Computed values

With r2SCAN+rVV10, we obtain for a freestanding (111)-oriented ZrO2 thin film 5 cation layers thick, cut from the ferroelectric orthorhombic Pca2_1 phase (c as polar axis, positive polar surface functionalized with OH⁻ and negative one with H⁺, areal density 1 per 46 Å² each) (remark: not checked against measurements; sensitive to the arrangement of H; the k-mesh can miss a band edge) an ionisation energy (polarization's positive face) of 6.52 eV, an ionisation energy (polarization's negative face) of 6.14 eV, an electron affinity (polarization's positive face) of 2.42 eV, an electron affinity (polarization's negative face) of 2.03 eV and a calculated band gap (counting any surface states) of 4.10 eV.
With r2SCAN-D4//PBE0-D3(BJ), we obtain for the gas-phase reaction SeEt2 + H2O → SeEt(OH) + C2H6 (remark: not checked against measurements; the barrier from the reactants' complex may be much higher) an activation enthalpy at 298 K (one step, from separated reactants) of 319.5 kJ/mol.
Calculations on gaseous SiCl4(PMe3) (name: tetrachloro(trimethylphosphine)silicon) with B2GP-PLYP-D3(BJ)//ωB97X-D3(BJ) (remark: not checked against measurements) yield a vertical ionization energy of 9.41 eV, an adiabatic ionization energy (the cation is in loosely held pieces) of 7.56 eV, an adiabatic electron affinity of 0.63 eV and an anion vertical detachment energy of 1.91 eV.
With r2SCAN ΔSCF, we obtain for a Li dopant on a Hf site in monoclinic HfO2 (charge -1, atom: Li with 5 O at 1.94 to 2.30 Å, part of the defect) (remark: such values missed their lab check, which had only other elements) a core-level Li 1s binding-energy shift (relative to Li on Hf's site at charge -3) of 0.50 eV, an initial-state part of the Li 1s shift (relative to Li on Hf's site at charge -3) of 0.52 eV and a final-state (screening) part of the Li 1s shift (relative to Li on Hf's site at charge -3) of -0.02 eV.